We ran HSE06 hybrid DFT on MgZnO2 (space group Cm, monoclinic) (Cm order with 50% unlike pairs) (remark: doubtful: it includes the strain energy of another functional's geometry) and found that its relative energy vs. the Cm ordering with 56% heteroatomic pairs is 0.448 meV/atom.

We ran DFT (PBE) on GaAlSb2 (space group Cm) and found that its relative energy vs. the Cm ordering with 56% heteroatomic pairs is -0.421 meV/atom.